Simulation summary

Compound & System & Functional & Remark & Transition level above valence band of amorphous In2O3 (+1/0) [eV] \\
\hline
O-vacancy defect near the interface of an amorphous HfO$_{2}$ film on amorphous In$_{2}$O$_{3}$ & 5.4 Å from interface 1 in a-HfO$_{2}$, coordinated by 2 Hf & HISS & one site in one model; one charge is only metastable; the same calculation in HSE06 missed its lab check & 3.48 \\